Crystal	Space group	Theory	Remark	Highest-frequency Γ mode without LO–TO splitting [cm⁻¹]
tetragonal ordered Ga0.5Al0.5Bi	I-42d, No. 122	DFT (PBEsol)	without LO-TO splitting	282
hexagonal Ba1 In1 Pd1	P-62m, No. 189	SevenNet-0 (machine-learned potential)	without LO-TO splitting	108
TiNb3CN3	R3m	PET-MAD-S 1.6 (machine-learned potential)	without LO-TO splitting	619
Mg3Y3PtPd2	P-62m	PET-OMat-S (machine-learned potential)	without LO-TO splitting	279
tetragonal Rh1 Sc2 Zn1	P4/mmm, No. 123	DFT (PBEsol)	without LO-TO splitting	267
monoclinic Cu1 Ge2 P3	Cc, No. 9	DFT (PBEsol)	without LO-TO splitting	391
tetragonal H4 K1 Mg1 Rb1	I4mm, No. 107	DFT (PBEsol)	without LO-TO splitting	1116
tetragonal Hf2 In1 Zn1	P4/mmm, No. 123	DFT-LDA	without LO-TO splitting	197
rhombohedral As1 Bi2 Se1	R-3m, No. 166	MACE-MPA-0 (machine-learned potential)	doubtful: it relaxed to a cell whose proportions differ from the given one's by over 8%; without LO-TO splitting	141
monoclinic C7 Ta6 W1	C2/m, No. 12	DFT (PBEsol)	without LO-TO splitting	664
monoclinic Al1 Ga3 In1 Sb5	Cm, No. 8	PET-OMat-S (machine-learned potential)	without LO-TO splitting	301
HfZrAuAg	P4mm	DFT (PBEsol)	without LO-TO splitting	196
CoCu5Sn6	R-3	DFT (PBEsol)	without LO-TO splitting	245
TaNbCrRu	P4mm	DFT (PBEsol)	without LO-TO splitting	287
triclinic Br1 I1 S2 Zr1	P-1, No. 2	rev-vdW-DF2	without LO-TO splitting	512
orthorhombic Ga1 Ti3 Zn2	Cmmm, No. 65	DFT (PBEsol)	without LO-TO splitting	276
rhombohedral F6 Fr1 Nb1	R-3, No. 148	DFT (PBEsol)	without LO-TO splitting	657
monoclinic Ge1 Ni3 Si2	P21/m, No. 11	DFT (PBEsol)	without LO-TO splitting	392
orthorhombic Be1 Hg1 S2	Pmn21, No. 31	PET-OMat-S (machine-learned potential)	without LO-TO splitting	543
rhombohedral O12 Sc6 Ta1	R-3, No. 148	DFT (PBEsol)	without LO-TO splitting	768
Z-phase TaCrN	P4/nmm, No. 129	DFT (PBEsol)	without LO-TO splitting	591
orthorhombic Bi1 Co1 Cu1 In1	Pmc21, No. 26	DFT (PBEsol)	without LO-TO splitting	218
tetragonal Ge2 Pd1 Zr2	P4/mbm, No. 127	SevenNet-l3i5 (machine-learned potential)	without LO-TO splitting	264
monoclinic Ba1 Se3 Si1	C2/m, No. 12	DFT (PBEsol)	without LO-TO splitting	460
CoAg3Cu2	C2/m	MACE-MPA-0 (machine-learned potential)	without LO-TO splitting	200
Fe3Pt	I4/mmm	MACE-MPA-0 (machine-learned potential)	doubtful: it relaxed to a cell whose proportions differ from the given one's by over 8%; without LO-TO splitting	228
monoclinic Ba2 Cu2 Se5 Th1	C2/m, No. 12	DFT (PBEsol)	without LO-TO splitting	215
Cd2Zn3Se2Te3	Cm	Stillinger-Weber (force field)	without LO-TO splitting	304
monoclinic Ag1 Au4 Sn1	C2/m, No. 12	SevenNet-0 (machine-learned potential)	without LO-TO splitting	125
Y3CuO6	P-1	DFT (PBEsol)	without LO-TO splitting	632
tetragonal Ru1 Ti5	P4/mmm, No. 123	SevenNet-0 (machine-learned potential)	doubtful: it relaxed to a cell whose proportions differ from the given one's by over 8%; without LO-TO splitting	215
tetragonal Cu1 Ni2 Zr1	I4/mmm, No. 139	MACE-MPA-0 (machine-learned potential)	without LO-TO splitting	212